Calculated properties

crystal; space group; system; theory; remark; ²⁷Al principal hyperfine constant Aii (smallest in magnitude) [MHz]; intermediate-magnitude principal value of the ²⁷Al hyperfine tensor [MHz]; ²⁷Al principal hyperfine constant Aii (largest in magnitude) [MHz]
wurtzite AlN; #186; Pt substitutional on Al, charge +1, spin 1, about C3v symmetry, nucleus: Al with 4 N at 1.87 to 1.91 Å, 2.99 Å from the atom with the most spin, mean of 3 alike; HSE06; the isotropic part lacks core polarization; -3.35; -4.48; -4.66
α-Al2O3; R-3c; Zn on Al's site next to a vacancy of O, charge 0, spin 1/2, about C1 symmetry, nucleus: Al with 5 O at 1.83 to 1.95 Å, 3.09 Å from the atom with the most spin; HSE06; the isotropic part lacks core polarization; 122; 122; 160